Calculated properties

When C₂MoSi (R3m, no. 160) is calculated with PBE, the energy of formation is 0.25 eV/atom. When Sn4Ge3C3 (Imm2) is calculated with MACE-MPA-0 (machine-learned potential) (remark: doubtful: it relaxed to a cell whose proportions differ from the given one's by over 8%), the energy of formation is 0.57 eV/atom. When Bi₃SbSeTe₅ (Cm, no. 8) is calculated with PBEsol, the energy of formation is -0.21 eV/atom. When AlC₄SiZr₆ (P-6m2, no. 187) is calculated with PBEsol, the energy of formation is -0.86 eV/atom. We ran LDA on Ba₂O₆ReTl (Fm-3m, no. 225) (remark: doubtful: it includes the strain energy of another functional's geometry) and found that its energy of formation is -2.20 eV/atom. We ran PBE on PtCo3Si4 (P4mm) and found that its energy of formation is -0.42 eV/atom. When AgAl₃La (I4mm, no. 107) is calculated with r2SCAN, the energy of formation is -0.47 eV/atom. We ran PBEsol on ordered HgS₀.₅Se₀.₅ (P3m1, no. 156) (remark: doubtful) and found that its energy of formation is -0.18 eV/atom.